{"formula": "Ge(110) with a full top-site H termination (one H per top Ge atom) after adsorbing 4.4 H per nm²", "case": "1.36 nm² surface cell", "xc": "r²SCAN+rVV10", "remark": "a rebuilt layer, which a real surface needn't reach", "mean net atomic charge (Bader) of added H with 1 Ge neighbours [e]": -0.31, "average H–Ge bond length of added H bonded to 1 Ge [Å]": 1.531}
{"formula": "Cl/Si(111), coverage 15.6 Cl nm⁻², adsorbed on the clean 2×2 adatom/rest-atom reconstruction", "case": "1.53 nm² surface cell", "xc": "r²SCAN+rVV10", "remark": "a rebuilt layer, which a real surface needn't reach", "mean net atomic charge (Bader) of added Cl with 1 Si neighbours [e]": -0.76, "average Cl–Si bond length of added Cl bonded to 1 Si [Å]": 2.056}
{"formula": "hydroxylated MgO(111), with 13.1 bridging OH per nm², after adsorbing 6.6 HCl per nm²", "case": "0.92 nm² cell", "xc": "r²SCAN+rVV10", "remark": "a rebuilt layer, which a real surface needn't reach", "mean net atomic charge (Bader) of added H with 1 O neighbours [e]": 0.61, "average H–O bond length of added H bonded to 1 O [Å]": 0.980}
{"formula": "GaN(101̄0):OH,H (one OH per top Ga, one H per top N) + 8.1 HCl nm⁻²", "case": "0.99 nm² surface cell", "xc": "r²SCAN+rVV10", "remark": "a rebuilt layer, which a real surface needn't reach", "mean net atomic charge (Bader) of added H with 1 N neighbours [e]": 0.41, "average H–N bond length of added H bonded to 1 N [Å]": 1.024}